Compound & Symmetry & Theory & Result & experiment \\
\hline
DyFeCo4 & P-6m2 & LAK & magnetic moment 2.3 μB/atom & - \\
wurtzite cadmium telluride & - & Stillinger-Weber (force field) & bulk elastic modulus 43 GPa & CdTe (F-43m): bulk modulus 42.1 GPa \\